DFT results

PBE run on CaNiGa9 [P6_3/mmc, #194] finished: lattice constant a = 7.700 Å, lattice constant c = 7.860 Å
PBE run on ordered W0.5Mo0.5Te2 [Pmmn, #59], uniaxial strain ∥ [001]: +1.5%, transverse dimensions constant (remark: doubtful) finished: mean electron effective mass = 0.62 electron masses
HSE06 run on NaFeO2 [C2/m], +2% biaxial strain in the (001) plane finished: largest spin moment on one atom = 4.195 μB [experimental value: unstrained NaFeO2 (β, Pna21): ordered moment = 4.2 μB (for Fe, 290 K)]
r2SCAN run on HfNb2Mo3N6 [P3m1, #156], uniaxial [1-100] strain of +3% finished: mean transverse strain = -0.776 %
PBEsol run on ordered Sc0.4Ga0.4Al0.2N [R3m, #160], at the lattice parameters of Sc2In2AlN5 finished: hole mass (harmonic mean over directions) = 0.634 m_e
PBEsol run on Pb3ZrTi2O9 [Pm, #6] finished: lattice constant a = 5.786 Å, lattice constant b = 3.962 Å, lattice constant c = 8.934 Å, density = 8.012 g/cm³, mean distance to the nearest neighbour = 2.020 Å, β of the conventional cell = 105.5 °
PBE+SOC run on Ge2SbAlTe5 [P3m1, #156] (remark: doubtful: it includes the strain energy of another functional's geometry) finished: formation energy = -0.16 eV per atom
GLLB-SC run on KO3Br [R3m, #160], -3% (0001) biaxial strain finished: computed smallest direct gap = 6.069 eV